Simulation summary

Crystal  Symmetry  System  Theory  Result
alpha-Al2O3  R-3c  C on O's site next to N on O's site, charge +2, spin 1/2, about C1 symmetry, nucleus: Al with 4 O at 1.78 to 2.06 Å, 1 N at 1.97 Å and 1 C at 2.14 Å, 2.14 Å from the atom with the most spin  hybrid DFT (HSE06)  ²⁷Al quadrupolar coupling constant -7.58 MHz; nuclear quadrupole coupling asymmetry η 0.66; Voronoi atomic spin population ρ 0.038 electrons; integrated p spin density inside the atomic PAW sphere 0.007 electrons; d-projected spin magnetization within the atom's PAW sphere 0.010 electrons
aluminium nitride  -  substitutional C on the N site complexed with a N monovacancy, charge +3, spin 1/2, about Cs symmetry, nucleus: Al with 3 N at 1.88 to 1.89 Å and 1 C at 1.93 Å, 1.93 Å from the atom with the most spin  DD-PBE0 on HSE06 geometries  ²⁷Al quadrupolar coupling constant -3.78 MHz; Voronoi atomic spin population ρ 0.003 electrons